{"formula": "FeSiY", "sg": "P4/nmm, No. 129", "xc": "PET-OMat-S (machine-learned potential)", "lowest zone-center optical phonon frequency (negative if imaginary) [cm⁻¹]": 128.2}
{"formula": "NbFe4", "sg": "I4/mmm", "xc": "DFT-r2SCAN", "lowest zone-center optical phonon frequency (negative if imaginary) [cm⁻¹]": 132.4}